Computed values

formula	space group	case	method	remark	result
NiSr2O2Cl2	I4/mmm, tetragonal	spins ferromagnetic	r2SCAN meta-GGA	doubtful: it includes the strain energy of another functional's geometry	heat of formation -2.39 eV per atom
NiAg2	P-3m1, trigonal	-	SOGGA11	-	atomic volume 16.1 Å³ per atom
AlCoPt	P-62m, hexagonal	-	MACE-MPA-0 (machine-learned potential)	-	Debye temperature ΘD from the average sound velocity 272.2 K
TiTlLiF6	P312, trigonal	-1.5% biaxial strain in the (0001) plane	SevenNet-0 (machine-learned potential)	-	energy relative to the unstrained structure 1.140 meV atom⁻¹; mean in-plane stress σ∥ (positive = tensile) -0.732 GPa